Simulation summary

When Al<sub>2</sub>NiCo in Pmc2<sub>1</sub> is calculated with HSE06 (remark: doubtful: it relaxed to a cell whose proportions differ from the given one's by over 8%), the computed energy band gap is 0.00 eV.
We ran SCAN0 on Ga₂TeSSe in Cc and found that its computed energy band gap is 3.34 eV.
When ScPSe in I4/mmm is calculated with HSE06 (remark: doubtful: it includes the strain energy of another functional's geometry), the formation energy is -1.34 eV/atom.
We ran r²SCAN on Mo<sub>3</sub>TaTi<sub>2</sub> in Cmmm (uniaxial strain ∥ [100]: +1%) and found that its V/N is 16.1 Å^3/atom.
When Cr<sub>2</sub>LuSi<sub>2</sub> in I4/mmm is calculated with r²SCAN, the electronic density of states near the Fermi level (within about 0.2 eV) is 0.403 states/eV per atom and the maximum spin magnetic moment on a single atom is 2.892 μB.
We ran r²SCAN on Ca<sub>6</sub>La<sub>3</sub>SrBa<sub>2</sub> in I4mm (under biaxial strain of -1.5% in the (110) plane) and found that its computed energy band gap is 0.00 eV.
When LaY<sub>2</sub>Si<sub>6</sub> in P6/mmm is calculated with PBEsol, the V/N is 19.4 Å^3/atom.
When TlCuAgInCl6 in R3 is calculated with r²SCAN, the formation energy is -1.03 eV/atom.